Simulation summary

At the r2SCAN level, Rh4Zn3Ge (space group P4/mmm) shows a bulk elastic modulus of 205 GPa.

At the r2SCAN level, orthorhombic Sc3Mg2Tc intermetallic (space group Cmmm) shows a ρ(300 K) for 8 nm × 8 nm wire (r2SCAN, SOC-corrected where applicable) of 58.3 μΩ·cm, a r2SCAN Drude scattering time τ of electrons at room temperature, including any SOC correction of 13.7 fs, a r2SCAN Ziman electron-phonon resistivity at 77 K, SOC-corrected where applicable of 6.82 μΩ·cm, a ħω_p (r2SCAN, incl. any SOC correction) of 2.74 eV, a temperature coefficient of the phonon-limited resistivity at room temperature (r2SCAN, with any spin-orbit correction) of 0.369 % per K and a ρ_max/ρ_min over directions (r2SCAN, SOC-corrected where applicable) of 1.34.

At the r2SCAN level, TiFeCoAl (space group F-43m) shows a r2SCAN-BTE phonon thermal conductivity at room temperature, maximised over all directions of 71.97 W/(m K).

According to r2SCAN, the (112) facet of orthorhombic HfMoN2 (hafnium molybdenum nitride) (space group Pnma) has a specific surface energy of 2.0 J m-2.

According to r2SCAN, for the best-conducting or the mean polarisation, cubic ScZrOs2 intermetallic (space group Fm-3m) has a lowest plasmon resonance energy (max-conductivity or avg. polarization) of 1.39 eV.

At the HSE06 level, tetragonal HgLi2Se4Si (space group I-42m) shows a heat of formation of -0.8 eV per atom.

According to r2SCAN, monoclinic Fe7Ni3 intermetallic (space group C2/m) has a volume of 12 Å^3/atom.

According to HSE06, monoclinic CrLaO6Sb (space group Cc) has a Λ50 at room temperature (phonon BTE, HSE06) of 23.7 nm and a 4ph share of the total scattering rate of heat-carrying phonons at room temperature (HSE06 phonon BTE) of 4.6 %.

According to r2SCAN, the (001) facet of orthorhombic Ca4GaSi3 (calcium gallium silicide) (space group Pmm2) has a specific surface energy of 0.5 J m-2.

At the HSE06 level, monoclinic AsInTe3 (space group P2_1/c) shows a calculated energy gap of 1.3 eV.

According to r2SCAN+rVV10, the (031) facet of orthorhombic bismuth oxysulphide (space group Pnnm) has a specific surface energy of 0.7 J m-2.

According to r2SCAN+rVV10, orthorhombic CdHgSTe (space group I2_12_12_1) has a net magnetic moment μ of 0.0 μB/atom.

According to r2SCAN+rVV10, monoclinic Ag2Ga2S3Se (space group C2) has a heat of formation of -0.6 eV per atom.

At the r2SCAN+rVV10 level, tetragonal MgCdZn2Te4 (magnesium cadmium zinc telluride) (space group I-4) (temperature: 300) shows a lattice thermal conductivity along the c axis at room temperature (BTE, r2SCAN) of 6.53 W/(m K).

At the r2SCAN+rVV10 level, monoclinic As2S2Te (space group C2/m) shows a volume of 25 Å^3/atom.

According to HSE06, chalcopyrite cadmium silicon diarsenide has a κ_lat (a axis, 300 K, HSE06 BTE) of 8.71 W/(m K), a lattice thermal conductivity along the b axis at room temperature from the Boltzmann transport equation with HSE06 of 8.71 W/(m K), a κL,c (300 K, BTE, HSE06) of 7.93 W/(m K), a Λ50 at room temperature (phonon BTE, HSE06) of 270.7 nm, an average lattice thermal conductivity without isotope scattering at room temperature from the Boltzmann transport equation using HSE06 of 8.57 W/(m K) and a HSE06 four-phonon scattering fraction for heat-carrying modes at room temperature of 13.1 %.